DFT results

CaPbTi2O6 in P4mm (uniaxial ε_[110] = +2.4%, ε_⊥ = 0) was studied in PBEsol, where its mean distance to the nearest neighbour equals 2.001 Å, its shortest distance from Pb to its first shell of neighbours equals 2.555 Å and its longest distance from Pb to its first shell of neighbours equals 2.819 Å.
GeSi3O8 in C2/m (under uniaxial strain of +1% in the [001] direction) was studied in LDA, where its volume equals 8 Å³/atom.
grattarolaite (Fe3PO7) in R3m was studied in PET-OMat-S (machine-learned potential) (remark: not the ground state), where its lowest optical phonon at the zone centre (negative if imaginary) equals 38.76 cm⁻¹.
HfTiSi2 in P21/m (-0.8% biaxial strain in the (001) plane) was studied in CHGNet 0.3.0 (machine-learned potential), where its energy relative to the unstrained cell equals 0.877 meV/atom and its mean in-plane stress, positive in tension equals -1.141 GPa.
Within PBEsol, Mg2SnSiO6 in R3 (under uniaxial strain of +3% in the [0001] direction) is found to have a volume of 10 Å³/atom.
Within PBE, Ta3Mo3N4 in P4mm (under uniaxial strain of +1% in the [110] direction) is found to have a density of states within about 0.2 eV of the Fermi level of 0.347 states/eV per atom, an energy relative to the unstrained cell of 2.143 meV/atom and a uniaxial stress, positive in tension of 5.541 GPa.
Within r2SCAN, rock-salt RbBr (under 2 GPa pressure) is found to have a mean electron effective mass of 0.37 m_e.
Tl3AsSe3 in R3m (on the lattice of Tl3AsS3) was studied in r2SCAN, where its mean distance to the nearest neighbour equals 2.709 Å and its mean distance from the Se site to its first shell of neighbours equals 2.391 Å.